DFT results

compound  space group  system  method  remark  result
CaCu3Sn4O12  Im-3  N substituting for O, 1 in 24  r²SCAN+D3(BJ)  -  total magnetic moment per cell 5 μB; highest spin magnetic moment among all atomic sites 0.682 μB
orthorhombic ordered In₀.₅Ga₀.₅Se  Pmm2  Pb_Ga (site 2 of 2), 1 of 8 replaced  DSH  doubtful  total magnetic moment per cell 0.000 μB; highest spin magnetic moment among all atomic sites 0.000 μB
cubic VWMoMn intermetallic  F4̄3m  Ti_V, 1 of 8 replaced  rSCAN  doubtful: the moment doesn't fit the electron count, so bands are partly filled on this k-mesh  total magnetic moment per cell 4.778 μB; highest spin magnetic moment among all atomic sites 2.540 μB
NaTaOCl₄  -  neutral V_Na in a sheet, 28-site supercell  DFT (LDA)  doubtful  total magnetic moment per cell 0.132 μB; highest spin magnetic moment among all atomic sites 0.011 μB
tetragonal cesium iridium oxide (Cs₃IrO₄)  I4/mmm  Cl_O, 1 of 16 replaced  rMS-RPBEl  -  total magnetic moment per cell 7.001 μB; highest spin magnetic moment among all atomic sites 0.944 μB
ZrSn3SSe7  P1  Cl substituting for Se (site 1 of 7), 1 in 14  r²SCAN+D3(BJ)  doubtful  total magnetic moment per cell 0.333 μB; highest spin magnetic moment among all atomic sites 0.043 μB
rhombohedral Al₅P₃AsSb  R3m  O_P (site 2 of 3), 1 of 12 replaced  DFT-HSE06  doubtful  total magnetic moment per cell 0.500 μB; highest spin magnetic moment among all atomic sites 0.088 μB
ZnO  I4cm  Ni substituting for Zn, 1 in 16  DFT-r2SCAN  -  total magnetic moment per cell 2 μB; highest spin magnetic moment among all atomic sites 1.623 μB
B-niobia  C2/c  Zr_Nb, 1 of 8 replaced  optB86b-vdW  -  total magnetic moment per cell 0.999 μB; highest spin magnetic moment among all atomic sites 0.496 μB
tetragonal CrIr₂Rh intermetallic  P4/mmm  neutral V_Rh, 32-site supercell  AM05  doubtful  total magnetic moment per cell 9.905 μB
rhombohedral scandium iridium oxide (Sc₆IrO₁₂)  R3̄  neutral Irᵢ, 38-site supercell  DFT (LDA)  -  total magnetic moment per cell 1.006 μB; highest spin magnetic moment among all atomic sites 0.438 μB
In15Ga9Te12As2Se10  Cm  far pair  DFT (LDA)  doubtful  total magnetic moment per cell 0.000 μB
cubic perovskite rubidium nickel fluoride  -  Fe_Ni, 1 of 6 replaced  AM05  doubtful: the moment doesn't fit the electron count, so bands are partly filled on this k-mesh  total magnetic moment per cell 2.377 μB; highest spin magnetic moment among all atomic sites 3.630 μB
cubic iron zirconium fluoride (FeZrF₆)  Fm3̄m  neutral V_F, 32-site supercell  DFT-r2SCAN  -  total magnetic moment per cell 15 μB; highest spin magnetic moment among all atomic sites 3.586 μB
Cu2HgSnTe4  I-42m  Bi substituting for Sn, 1 in 4  PBEsol+D3(BJ)  doubtful  total magnetic moment per cell 0.005 μB; highest spin magnetic moment among all atomic sites 0.000 μB
rhombohedral Ga₃Al₄P₆As  R3m  Ge_Ga (next to 4 P), 1 of 9 replaced  DFT-HSE06  doubtful  total magnetic moment per cell 0.500 μB; highest spin magnetic moment among all atomic sites 0.040 μB